Calculated properties

DFT-r2SCAN predicts that MgZn3O4 (P-43m) (uniaxial strain ∥ [001]: -1.5%) has an average volume per atom of 11.8 A^3/atom.